Computed values

When a 2D sheet of HfSnS<sub>4</sub> (space group P2<sub>1</sub>/m) (thickness of 2 layers) is calculated with SCAN, the theoretical min. direct gap is 1.943 eV. We ran HISS on the CdZn<sub>2</sub>S<sub>3</sub> (11-20) surface (space group R3m) (d<sub>slab</sub> = 3.9 Å) and found that its theoretical min. direct gap is 4.169 eV. We ran HSE12+SOC on the Li<sub>2</sub>NbO<sub>3</sub> (010) surface (space group C2/m) (d<sub>slab</sub> = 13.2 Å) and found that its theoretical min. direct gap is 2.538 eV. When the BaAuGa (001) surface (space group P2<sub>1</sub>3) (d<sub>slab</sub> = 6.9 Å) is calculated with HISS (remark: doubtful: the gap is so narrow that the bands may be crossed or inverted), the theoretical min. direct gap is 0.254 eV. When the (11-20) surface of CdSnS2 (space group P63mc) (9.9 Å film) is calculated with GAM, the theoretical min. direct gap is 1.676 eV. We ran HSE on the InAl<sub>3</sub>P<sub>2</sub>As<sub>2</sub> (010) surface (space group Cm) (d<sub>slab</sub> = 4.0 Å) and found that its theoretical min. direct gap is 2.880 eV. We ran LDA on the AlSiP<sub>3</sub> (001) surface (space group Pnma) (d<sub>slab</sub> = 6.1 Å) and found that its theoretical min. direct gap is 1.312 eV. We ran GGA-PBEsol on the (110) facet of Ca<sub>2</sub>Ta<sub>2</sub>O<sub>7</sub> (calcium pyrotantalate) (space group C2/m) (d<sub>slab</sub> = 10.9 Å) and found that its theoretical min. direct gap is 4.163 eV.